Simulation summary

- Ru(C2H4)Cl3 adsorbed on Al/Ru-terminated RuAl(110): rev-vdW-DF2 shortest Ru-Al distance (adsorbate Ru, surface Al) 2.31 angstrom, shortest bond between an Ru atom of the adsorbate and an Ru atom of the surface 3.06 angstrom, shortest C-Ru distance (adsorbate C, surface Ru) 2.19 angstrom, shortest Cl-Ru distance (adsorbate Cl, surface Ru) 2.38 angstrom, Ru–C bond length in the adsorbate 2.26 angstrom, internal C-C bond length of the adsorbate 1.45 angstrom